We ran r²SCAN on RhThSiH in P4/nmm and found that its absorption cross section per unit volume of a small sphere in water from 400 to 700 nm is 14 μm²/μm³ and its absorption cross section per unit volume of a small sphere in water from 700 to 1350 nm is 5.9 μm²/μm³. We ran r²SCAN on ZnNiSm in P6̄2m and found that its absorption cross section per unit volume of a small sphere in water from 400 to 700 nm is 16 μm²/μm³ and its absorption cross section per unit volume of a small sphere in water from 700 to 1350 nm is 5.3 μm²/μm³. When Sn₄PdBa in Cmcm is calculated with r²SCAN, the absorption cross section per unit volume of a small sphere in water from 400 to 700 nm is 16 μm²/μm³ and the absorption cross section per unit volume of a small sphere in water from 700 to 1350 nm is 3.6 μm²/μm³. When La₆P₂NS₃ in C2/m is calculated with r2SCAN+rVV10, the absorption cross section per unit volume of a small sphere in water from 400 to 700 nm is 7.9 μm²/μm³ and the absorption cross section per unit volume of a small sphere in water from 700 to 1350 nm is 27 μm²/μm³. We ran r²SCAN on IrNi₂Nb₂ in P4/mbm and found that its absorption cross section per unit volume of a small sphere in water from 400 to 700 nm is 7.1 μm²/μm³ and its absorption cross section per unit volume of a small sphere in water from 700 to 1350 nm is 3.4 μm²/μm³. When NiCoAs in P4/nmm is calculated with r²SCAN, the absorption cross section per unit volume of a small sphere in water from 400 to 700 nm is 17 μm²/μm³ and the absorption cross section per unit volume of a small sphere in water from 700 to 1350 nm is 4.0 μm²/μm³. We ran r²SCAN on Al₂Au₄Sr₃ in C2/m and found that its absorption cross section per unit volume of a small sphere in water from 400 to 700 nm is 26 μm²/μm³ and its absorption cross section per unit volume of a small sphere in water from 700 to 1350 nm is 6.2 μm²/μm³. When BaRh2Ga5 in Immm is calculated with r²SCAN, the absorption cross section per unit volume of a small sphere in water from 400 to 700 nm is 24 μm²/μm³ and the absorption cross section per unit volume of a small sphere in water from 700 to 1350 nm is 5.5 μm²/μm³. We ran r²SCAN on Pd₆MgLa in P4/mmm and found that its absorption cross section per unit volume of a small sphere in water from 400 to 700 nm is 13 μm²/μm³ and its absorption cross section per unit volume of a small sphere in water from 700 to 1350 nm is 5.7 μm²/μm³. When BaPd2GaSn in P4/nmm is calculated with r²SCAN, the absorption cross section per unit volume of a small sphere in water from 400 to 700 nm is 34 μm²/μm³ and the absorption cross section per unit volume of a small sphere in water from 700 to 1350 nm is 4.3 μm²/μm³. When In₅Rh in I4/mcm is calculated with r²SCAN, the absorption cross section per unit volume of a small sphere in water from 400 to 700 nm is 11 μm²/μm³ and the absorption cross section per unit volume of a small sphere in water from 700 to 1350 nm is 3.8 μm²/μm³. We ran r²SCAN on Au₄Ca₃P₂ in C2/m and found that its absorption cross section per unit volume of a small sphere in water from 400 to 700 nm is 15 μm²/μm³ and its absorption cross section per unit volume of a small sphere in water from 700 to 1350 nm is 6.8 μm²/μm³. When Al₄Ga₃PdCa₂ in P4̄m2 is calculated with r²SCAN, the absorption cross section per unit volume of a small sphere in water from 400 to 700 nm is 10 μm²/μm³ and the absorption cross section per unit volume of a small sphere in water from 700 to 1350 nm is 6.3 μm²/μm³. When GaRh₅La₂B₂ in P4/mbm is calculated with r²SCAN, the absorption cross section per unit volume of a small sphere in water from 400 to 700 nm is 12 μm²/μm³ and the absorption cross section per unit volume of a small sphere in water from 700 to 1350 nm is 7.7 μm²/μm³. We ran r²SCAN on Zn₂Pd₈As in Immm and found that its absorption cross section per unit volume of a small sphere in water from 400 to 700 nm is 19 μm²/μm³ and its absorption cross section per unit volume of a small sphere in water from 700 to 1350 nm is 4.6 μm²/μm³. We ran r²SCAN on MoZr₂ in C2/m and found that its absorption cross section per unit volume of a small sphere in water from 400 to 700 nm is 11 μm²/μm³ and its absorption cross section per unit volume of a small sphere in water from 700 to 1350 nm is 5.1 μm²/μm³.